| crystal | symmetry | system | theory | remark | result |
|---|---|---|---|---|---|
| Ga4Al2PBi4Sb | No. 1 | - | PET-OMat-S (machine-learned potential) | - | VRH shear modulus G 23.40 GPa; E_VRH 58.94 GPa; largest normal-mode wavenumber at the simulation cell's Brillouin-zone center 302.1 cm-1; ΔE_mix vs. R3 Ga4Al2PSb5 and R3 Ga4Al2PBi5 -1.281 meV per atom; isotropic Poisson ratio (VRH) 0.260; polycrystalline P-wave velocity 3.474 km/s |
| Bi2ScS4Cl(010) slab | No. 12 | 3.9 Å slab | HSE | - | calculated energy gap 3.26 eV |
| BiMg5Ga2 | No. 139 | - | GGA-PBEsol | - | E_f -0.10 eV atom⁻¹ |
| Bi2S3O12 | C2/c | P substituting for O (site 3 of 6), 1 in 24 | HSE | - | calculated maximum bandgap in the neighbourhood of the Fermi energy 2.656 eV; calculated HOMO-LUMO energy gap ΔE_HL 2.656 eV; total spin moment per cell 1 μB; largest local spin magnetic moment μ_spin 0.426 μB |
| CrWMn6 | No. 38 | - | r²SCAN | doubtful | cell volume per atom 13.1 Å3/atom |
| Ba4Ta2O9 | P63/m | Pb substituting for Ta, 1 in 4 | LDA | doubtful: it includes the strain energy of another functional's geometry | ΔE_sub 9.90 eV |
| V3Si2 | P4/mbm | (100) surface, 9.5 Å film | r²SCAN | - | density of states within about 0.2 eV of the Fermi energy 0.731 states/eV per atom |
| NiMnGe(001) slab | No. 62 | 7.0 Å slab | r²SCAN | - | WF 4.35 eV |
| MgScCu2 | Fm-3m | Cd substituting for Mg, 1 in 8 | HSE12s | - | density of states within about 0.4 eV of the Fermi energy 0.546 states/eV per atom |
| AgAuMn(110) slab | No. 107 | 11.7 Å slab | HSE | - | WF 4.39 eV |
| CoNi2 | - | (001) film, about 10 Å thick | HSE | - | density of states within about 0.2 eV of the Fermi energy 0.266 states/eV per atom; largest local spin magnetic moment μ_spin 2.181 μB |
| In4AgCu3Zr2Hf2Mg4 | No. 35 | - | r²SCAN | - | cell volume per atom 19.2 Å3/atom |
| Al2In4Sr3(010) slab | No. 12 | 4.9 Å slab | GGA-PBEsol | - | calculated energy gap 0.00 eV |
| IrSr4O6 | No. 167 | - | r2SCAN+rVV10 | - | largest local spin magnetic moment μ_spin 0.516 μB |
| CuAu2Y3Mg3 | No. 189 | - | GGA-PBEsol | - | E_f -0.54 eV atom⁻¹ |
| Pd3Ca2(100) slab | No. 127 | 7.0 Å slab | GGA-PBEsol | - | WF 3.18 eV |
| HfO2 | Pca21 | Ca substituting for Hf, 1 in 8 | PET-OMat-S (machine-learned potential) | - | ΔE_sub 6.19 eV |
| Ga4BP5 | No. 160 | - | rMS-RPBEl | - | calculated direct gap E_g,dir 1.024 eV |
| Co3Mo(100) slab | No. 59 | 4.0 Å slab | r²SCAN | doubtful | calculated energy gap 0.00 eV |
| YPt2B2C | I4/mmm | neutral C vacancy, 30-atom cell | LDA | - | density of states within about 0.4 eV of the Fermi energy 0.330 states/eV per atom |
| Y2Se2Te(010) slab | No. 71 | 8.4 Å slab | GGA-PBEsol | - | VBM depth below vacuum 5.28 eV |
| Ba2Ag5BiS6 | C2/m | - | r²SCAN | - | calculated maximum bandgap in the neighbourhood of the Fermi energy 1.505 eV; calculated HOMO-LUMO energy gap ΔE_HL 1.505 eV |
| Fe2BaSe4(100) slab | No. 87 | 3.8 Å slab | MVS | - | magnetization M 1.19 μB/atom |
| HgRb2O2(110) slab | No. 139 | 8.7 Å slab | r²SCAN | - | VBM depth below vacuum 4.01 eV |
| Pd9ZrSb2 | No. 123 | neutral oxygen at an interstitial site, simulation box of 24 atoms | vdW-DF3-opt1 | - | density of states within about 0.4 eV of the Fermi energy 0.436 states/eV per atom |
| Pd3NiSr4Se8 | No. 12 | - | r²SCAN | - | ΔE_mix vs. Cmcm SrPdSe2 and Cmcm SrNiSe2 2.433 meV per atom |
| HgMgTe2 | No. 122 | - | N12 | - | cell volume per atom 34.2 Å3/atom |
| C3N | Cmmm | S substituting for N, 12.5% S | rVV10 | - | calculated HOMO-LUMO energy gap ΔE_HL 0.000 eV |
| NbSiSe | No. 129 | isolated sheet, 1 ML | PBEsol+DMFT | - | largest paramagnetic-state d-shell local moment at long times 0.060 μB; largest instantaneous d-shell magnetic moment 1.702 μB; quasiparticle mass enhancement 1.089 |
| GaPd2Ba | No. 194 | - | GGA-PBEsol | - | cell volume per atom 22.9 Å3/atom |
| NiC2N2S2 | C2/m | - | r2SCAN+rVV10 | - | magnetization M 0.29 μB/atom |
| VBr2 | P-3m1 | neutral Br vacancy, 27-atom cell, V-rich | r2SCAN+rVV10 | not the ground state | formation energy 1.95 eV |